First-principles data

Q: What does WC give for FePtNi2 [#65]?
A: The net magnetic moment μ is 1.13 Bohr magnetons per atom.

Q: What does r²SCAN give for Cs2K4Mn2O7 [#7]?
A: The net magnetic moment μ is 0.00 Bohr magnetons per atom.

Task: estimate the GGA-PBE result for Ta3FeS6 [#182] (ε_[0001] = -1.5%, uniaxial).
Answer: net magnetic moment μ 0.00 Bohr magnetons per atom

Q: What does GGA-PBEsol give for TaRuO4 [#65]?
A: The net magnetic moment μ is 0.15 Bohr magnetons per atom.